Calculated properties

PBEsol on HSE06 geometries run on HfO2/SiO2 bilayer on (001) silicon, O vacancy (charge 0; 2.1 Å into the amorphous SiO2 from the SiO2/HfO2 interface nearest the channel's upper face; nearest its centre are Si at 1.3 Å, Si at 1.3 Å and O at 2.2 Å) in a stack (remark: atoms' shifts narrowly missed their lab check; one small model of the interface) finished: initial-state Si 2p binding-energy shift caused by the defect (mean over 2 atoms 1.3 Å from the defect's centre) = -0.17 eV, initial-state O 1s binding-energy shift caused by the defect (one atom 2.2 Å from the defect's centre) = 0.11 eV, initial-state O 1s binding-energy shift caused by the defect (one atom 2.3 Å from the defect's centre) = 0.06 eV, initial-state O 1s binding-energy shift caused by the defect (one atom 2.4 Å from the defect's centre) = 0.05 eV, initial-state O 1s binding-energy shift caused by the defect (one atom 2.5 Å from the defect's centre) = -0.05 eV, initial-state O 1s binding-energy shift caused by the defect (one atom 2.6 Å from the defect's centre) = 0.01 eV
DFT (r2SCAN) run on nickel interstitial in amorphous MgAl2O4, charge state +2, ground-state site in each structural model, averaged over models (remark: this method missed its lab check; a learned potential made the glass) finished: distance from Ni to its nearest atom = 1.98 Å
harmonic transition-state theory on RPBE//rev-vdW-DF2 run on reaction NiCp(NO)* → Ni(NO)* + (Cp)* on Al/Ni-terminated NiAl(110) precovered with 6.4 CH3 per nm², surface cell area 0.94 nm² (remark: a lower path may have been missed; only an estimate, as no saddle converged; may be too fast, as any rise to the separated fragments isn't counted; the reactant is unbound in this method, so this means little) finished: log10 of the forward rate constant in s⁻¹ (200 °C) = -3.3, log10 of the forward rate constant in s⁻¹ (300 °C) = 0.0, log10 of the forward rate constant in s⁻¹ (400 °C) = 2.3
harmonic transition-state theory on RPBE//rev-vdW-DF2 run on reaction MoCp2* + O* → Mo(Cp)* + cyclo[CH(O)CHCHCHCH]* on Mo(111) (remark: an adsorbate's ring lies on the surface, and has nearly left its metal; only an estimate, as no saddle converged) finished: log10 of the forward rate constant in s⁻¹ (200 °C, per site at unit coverages) = -10.8, log10 of the forward rate constant in s⁻¹ (300 °C, per site at unit coverages) = -6.7, log10 of the forward rate constant in s⁻¹ (400 °C, per site at unit coverages) = -3.8
DFT (PBEsol) run on one W atom adsorbed on two Ti monolayers grown pseudomorphically on Ta(110) (remark: the program warned about an electronic state; the added element's arrangement is assumed) finished: distance to the nearest Ti atom (at the easiest hop's saddle) = 2.30 Å, height above the clean surface's outermost atom (at the easiest hop's saddle) = 1.63 Å, magnitude of its Hirshfeld spin moment (at the easiest hop's saddle) = 0.00 μB
rev-vdW-DF2 run on CH3CHI on the (111) surface of iridium precovered with 4.8 iodine atoms per nm², surface cell area 1.03 nm² (remark: an adsorbed state may be short-lived) finished: shortest bond from adsorbate C to surface Ir = 2.06 Å, shortest bond from adsorbate I to surface Ir = 2.68 Å, longest C-H bond length within the adsorbate = 1.11 Å, C-C bond length within the adsorbate = 1.51 Å, C-I bond length within the adsorbate = 2.27 Å
RPBE-D3//r2SCAN+rVV10 run on PH3 adsorbate on the (110) face of fluorinated rutile GeO2, 5.6 terminal F/nm² and 5.6 bridging F/nm², adsorbed as the whole molecule, 0.93 per square nanometre (remark: not checked against measurements; depends on the slab's thickness) finished: adsorption energy (negative if bound) = -0.24 eV
DFT (r2SCAN) run on non-crystalline In–Ga–Zn oxide with [In]:[Ga]:[Zn] = 2:3:1, O atom (bonded to 2 Ga and 1 Zn; 2.84 Å from the defect) at an O vacancy holding two H (charge +2; as one H on metal and a hydroxyl; the missing O was bonded to 1 In and 2 Ga; nearest metals Ga at 1.9 Å, In at 2.1 Å, Ga at 2.5 Å, In at 3.1 Å and Ga at 3.5 Å) (remark: not checked against measurements; a learned potential made the glass; without the cell's charged background, about 0.2 eV higher per unit of positive charge; with the core hole its sign may differ) finished: initial-state O 1s binding-energy shift (relative to its element's mean in the defect-free film) = 0.18 eV, initial-state O 1s binding-energy shift (relative to the same atom without the defect) = 0.15 eV
rev-vdW-DF2 run on solid Cr(C10H12O)(CO)3 (C10H12O has SMILES OC1CCCc2ccccc21), P21/c phase, molecular solid, 8 formula units in each primitive cell (remark: this method missed its lab check on differences between like compounds; this functional's sublimation energies depend on the pseudopotentials) finished: static sublimation energy (no vibrations) = 131.2 kJ/mol, sublimation enthalpy at 298 K (estimated as the static energy minus 2RT) = 126.2 kJ/mol, energy to separate the crystal into unrelaxed molecules = 153.9 kJ/mol, energy change of a free molecule on relaxing from its shape in the crystal = -22.8 kJ/mol
LAK on r2SCAN geometries run on a-Ga2O3, O atom (bonded to 2 Ga; to 3 Ga without the defect; 1.61 Å from the defect) at interstitial H (charge -1; as a hydroxyl; nearest metals Ga at 2.4 Å, Ga at 2.5 Å, Ga at 2.7 Å, Ga at 3.3 Å and Ga at 3.3 Å) (remark: such values missed their lab check; a learned potential made the glass; metals trap two of the electrons; includes a lasting rearrangement of the glass) finished: quadrupole coupling C_Q of ¹⁷O = 4.55 MHz
B2GP-PLYP-D3(BJ)//ωB97X-D3(BJ) run on gas-phase dissociative ionization e⁻ + YCl2(OtBu) → YCl(OtBu) + Cl⁺ + 2 e⁻ (remark: not checked against measurements) finished: thermochemical threshold energy at 0 K = 18.12 eV
hybrid DFT (HSE06) run on zinc-blende GaP (space group F-43m), interstitial P, net spin 0 μB at charge +1 and 1 μB at charge 0, in a metastable form at charge 0 (remark: other motions may carry the capture; the carrier changes its orbital on the way; such barriers missed their lab check, and real ones can be far lower) finished: Marcus capture barrier (electron capture at charge +1) = 0.02 eV
PBEsol on HSE06 geometries run on h-BN (space group #194), Be(B)-V(B) pair, at the measured lattice, charge -1, spin 1/2, about C1 symmetry, nucleus: N with 2 B at 1.39 to 1.41 Å, with the most spin finished: isotropic ¹⁴N hyperfine coupling a = 51.9 MHz, axial ¹⁴N hyperfine coupling b (A∥ = a + 2b) = 36.4 MHz, quadrupole coupling eQVzz/h of ¹⁴N = 3.94 MHz, net spin on the atom (in its Voronoi cell) = 0.740 electrons
HSE06 on r2SCAN geometries run on non-crystalline In–Ga–Zn oxide with [In]:[Ga]:[Zn] = 1:3:6, H atom (neighbours In at 1.90 Å (which has 4 O), In at 2.09 Å (5 O); nearest O at 2.54 and 2.65 Å) at an O vacancy holding two H (charge +2; as one H on metal and a hydroxyl; the missing O was bonded to 3 In and 1 Zn; nearest metals In at 2.2 Å, In at 2.4 Å, Zn at 2.5 Å, In at 3.1 Å and In at 3.2 Å) (remark: such values missed their lab check, which had only other elements; a learned potential made the glass) finished: quadrupole coupling C_Q of ²H = 0.034 MHz, field-gradient asymmetry η = 0.68
PBEsol ΔSCF on HSE06 geometries run on amorphous HfO2 on an amorphous InGa3Zn2O8 substrate, In atom (bonded to 4 O at 2.05 to 2.07 Å; 3.0 Å from the defect's centre; 5.4 Å into the amorphous InGa3Zn2O8 from the other interface) at an O vacancy with added 2 H (charge +4; 6.2 Å into the amorphous InGa3Zn2O8 from the interface) in a stack (remark: atoms' shifts narrowly missed their lab check; one small model of the interface; includes a wider rearrangement of the stack; atoms move off their sites; the passivant doesn't stay bonded at the defect) finished: core-level In 3d binding-energy shift (relative to the mean line inside the amorphous InGa3Zn2O8 without the defect) = 0.90 eV, initial-state part of the In 3d shift (relative to the mean line inside the amorphous InGa3Zn2O8 without the defect) = 0.96 eV, final-state (screening) part of the In 3d shift (relative to the mean line inside the amorphous InGa3Zn2O8 without the defect) = -0.06 eV
r2SCAN with half a core hole run on non-crystalline In–Ga–Zn oxide with [In]:[Ga]:[Zn] = 5:1:6, O atom (neighbours Zn at 2.02 Å (which has 4 O), Ga at 2.07 Å (5 O), Zn at 2.10 Å (4 O), In at 2.21 Å (5 O); 3.83 Å from the defect) at an O vacancy (charge +2; the missing O was bonded to 4 Zn; nearest metals Zn at 2.0 Å, Zn at 2.1 Å, Zn at 2.1 Å, Zn at 2.3 Å and Ga at 3.3 Å) (remark: such values missed their lab check; a learned potential made the glass) finished: shift of the onset of the O K-edge absorption (relative to the same atom without the defect) = -0.71 eV, shift of the centroid of the O K-edge absorption (relative to the same atom without the defect) = 0.28 eV
RPBE run on Ag diffusion along the Σ5 (001) twist grain boundary in fcc Cu (remark: the same calculation in r2SCAN missed its lab check) finished: energy of the substitutional Ag above the most stable state of Ag there = 0.00 eV, energy of the pair of substitutional Ag and a vacancy on Cu sites above the most stable state of Ag there = 0.39 eV, energy of the Ag interstitial or interstitialcy above the most stable state of Ag there = 0.56 eV
optB86b-vdW on r2SCAN geometries run on PtAl2 (space group #225), Ti impurity, element-rich limits at μi = μi(pure element) or where a vacancy formation energy reaches zero, other compounds neglected (remark: the same calculation in r2SCAN missed its lab check) finished: equilibrium activation energy of diffusion by Al vacancies, from its most stable site (Pt-rich) = 1.99 eV, equilibrium activation energy of diffusion by Al vacancies, from its most stable site (Al-rich) = 3.31 eV
PBEsol on r2SCAN+rVV10 geometries run on a free-standing (101) film of 8 cation layers cut from polar orthorhombic (Pca21) ZrO2, polar axis c, with 2 × (O replaced by 2 F) on each face per 37 Å² cell (remark: not checked against measurements; includes the effect of the field from its faces' net charge; the bare film is only metastable; it may have no barrier to the lower form; only metastable) finished: energy change from the bare film (per O replaced by 2 F, taking up HF and giving off H2O, negative if favorable) = -2.302 eV
optB88-vdW//rev-vdW-DF2 run on dissociation of adsorbed AlCl into adsorbed Al and Cl on Al/Rh-terminated RhAl(110) precovered with 8.9 O per nm², surface cell area 1.01 nm² (remark: this method puts whole depositions too far uphill; the surface itself rearranges; the layer rearranges into a higher form than its reference, and a lower one may exist; may include a further rebuilding of the surface) finished: reaction energy (each species adsorbed separately) = 0.57 eV
DFT (LDA) run on polar o-Hf0.5Zr0.5O2 with 6.25% of the cations replaced by Sr and 3.12% of the O sites left vacant as compensation, film orientation (001), biaxial strain +2%, one Hf15Zr15Sr2O62 SQS, switching path: uniform, via Pbcm, oxygen through the cation planes (remark: not checked against measurements) finished: switching barrier = 127.9 meV per formula unit, energy of the reversed state relative to the start, with the dopants left in place = 0.6 meV per formula unit, spontaneous polarization (half the charge switched along c) = 63.6 μC/cm²
rev-vdW-DF2 run on reaction Al(CH3CH(CH2)CH3)3I* → Al(CH3CH(CH2)CH3)3* + I* on Al/Cu-terminated θ-CuAl2(101) (remark: this method missed its lab check; no saddle was found on the path) finished: energy of the proposed path's top above the adsorbed reactant = 0.13 eV
DFT (r2SCAN) run on added oxygen atom in amorphous W2N, mean over sampled cells, zero-point vibrations neglected (remark: not checked against measurements; a site's energy may be too low, if the glass itself settled; a cell of the glass isn't fully settled; the settled glass's own saddles weren't calculated, which makes the barrier unsure; a most stable site has a host atom moved to another place, and a lower one may have been missed; the glass itself settled at a site, which makes this unsure; one hop may have a higher saddle; for H in metallic glasses such barriers are mostly above the measured ones; a learned potential made the glass) finished: activation energy of diffusion = 2.99 eV
LAK on r2SCAN geometries run on amorphous In-Ga-Zn oxide (In:Ga:Zn = 3:1:1), O atom (bonded to 1 In and 2 Ga; 3.29 Å from the defect) at an O vacancy holding two H (charge 0; as two H on metals; the missing O was bonded to 2 In and 1 Ga; nearest metals In at 1.8 Å, Ga at 2.0 Å, In at 2.9 Å, Zn at 3.1 Å and In at 3.3 Å) (remark: such values missed their lab check; a learned potential made the glass; includes a lasting rearrangement of the glass) finished: quadrupole coupling C_Q of ¹⁷O = 4.44 MHz